Computed values

Compound & Symmetry & System & Theory & Remark & Result \\
\hline
the gas-phase dissociative electron attachment e⁻ + Ga(NCO)3 → Ga(NCO)2⁻ + NCO & - & - & B2GP-PLYP-D3(BJ)//ωB97X-D3(BJ) & not checked against measurements & thermochemical threshold at 0 K 1.18 eV \\
amorphous In-Ga-Zn oxide (In:Ga:Zn = 2:1:2) & - & O atom (bonded to 1 In, 1 Ga and 2 Zn; to 1 Ga and 2 Zn without the defect; 2.64 Å from the defect) at interstitial H (charge -1; as H on metal; nearest metals Zn at 1.8 Å, In at 1.8 Å, Zn at 3.0 Å, Ga at 3.0 Å and In at 3.0 Å) & HSE06 on r²SCAN geometries & such values missed their lab check; a learned potential made the glass; usually not the lowest form at this charge; includes a lasting rearrangement of the glass; the sign means little, as η is near 1 & ¹⁷O quadrupolar coupling constant C_Q 3.98 MHz \\
clean molybdenum (110) surface & - & MoCl5 adsorbed on a full inhibitor layer of p-toluidine (bound by toluidine → C7H8N* + ½ H2; 2.0 per nm²), less one molecule per cell,, 1.54 nm² supercell & transition-state theory on r²SCAN+rVV10 & not checked against measurements; with estimated vibrations & Arrhenius activation energy for molecular desorption (400 °C) 5.59 eV; log10 of the prefactor of molecular desorption in s⁻¹ at 400 °C 18.1; lg(k_des/s⁻¹), molecular desorption, T = 250 °C -35.8; lg(k_des/s⁻¹), molecular desorption, T = 400 °C -23.8; lg(k_des/s⁻¹), molecular desorption, T = 550 °C -16.2 \\
gas-phase dissociative ionization e⁻ + P(NMe2) → P + NMe2⁺ + 2 e⁻ & - & - & CCSD(T)//ωB97X-D3(BJ) & not checked against measurements; spin-contaminated; a ground state's spin is unsure; the ion is taken intact, though it has a lower isomer & thermochemical threshold at 0 K 11.71 eV \\
a Si dangling bond (backed by two O and one Si) with added H near the interface of SiO2 on Si(001) (model 2) & - & 0.9 Å into the amorphous SiO2 from interface 1 & HISS & one site in one model; the defect moves or rebonds away from this site; a lower structure may be missing; the same calculation in HSE06 missed its lab check & reaction energy ΔE for passivation with a reservoir of H₂ molecules (Fermi level in the middle of the silicon band gap, negative when exothermic) -0.29 eV \\
monoclinic hafnia & P2₁/c & gold interstitial defect (Auᵢ), charge +2, spin 1/2, about Ci symmetry, nucleus: O with 3 Hf at 2.03 to 2.14 Å, 4.75 Å from the atom with the most spin, mean of 2 alike & r²SCAN on HSE06 geometries & this charge is never the stable one & e²qQ/h for ¹⁷O 0.54 MHz; spin density integrated over the atom's Voronoi cell 0.009 electrons \\
Si (Fd-3m) with Sn on 1.85% of the Si sites (9.2×10²⁰ cm⁻³) & - & periodic array of neutral dopants, at the undoped r2SCAN lattice, no spin-orbit coupling & r2SCAN & not checked against measurements & number of mobile carriers per dopant in the bands of the host 0.00 \\
low-density amorphous InGaZnO₄ (5.53 g/cm³) & - & O atom (bonded to 1 In, 1 Ga and 1 Zn; 2.51 Å from the defect) at interstitial H (charge +1; as a hydroxyl; nearest metals Zn at 2.4 Å, Ga at 2.6 Å, Ga at 2.6 Å, In at 3.1 Å and Zn at 3.2 Å) & LAK on r²SCAN geometries & such values missed their lab check; a learned potential made the glass & ¹⁷O quadrupolar coupling constant C_Q -4.10 MHz \\